Computed values

Task: estimate the HSE06 defect energies in mass action result for 4H-SiC, doped with 10^20 cm⁻³ Al, grown at 2000 °C with anion share 1.
Answer: log₁₀ of the free-hole density nh in cm⁻³ 18.92 and chemical potential excess over saturation -0.0652 eV

Q: What does r2SCAN+D4 give for GeNF in R3̄m?
A: The ρ is 4.51 g/cm³ and the energy above the convex hull of competing phases is 104 meV/atom.

Task: estimate the r2SCAN result for zinc on the hydrogen-passivated, 2-atomic-plane-thick silicon film on the (110) face of GaP.
Answer: Schottky barrier to the conduction band 1.02 eV

Task: estimate the r2SCAN meta-GGA result for germanium in silicon (001) strained by −4% and exposed to hydrogen at Δμ = −0.4 eV.
Answer: surface free energy 0.721 J/m^2, clearing threshold in Δμ -1.02 eV, distance from a phase boundary 0.30 eV and segregation energy ΔE_seg -0.0171 eV

Q: What does BEEF-vdW against the same mixture give for Cs₂ThB₆O₁₂ in R3̄ (compare: mixture) (remark: relaxed again to a c axis 9% longer than its try's)?
A: The BEEF-vdW energy relative to the mixture of competing phases is -10 meV/atom.

Task: estimate the HSE06 hybrid DFT result for InSBr in P2₁/m.
Answer: computed energy band gap 2.7 eV

Task: estimate the r2SCAN meta-GGA result for BaCdZnO₃ in Pmmn.
Answer: magnetic moment per atom 0.0 μ_B/atom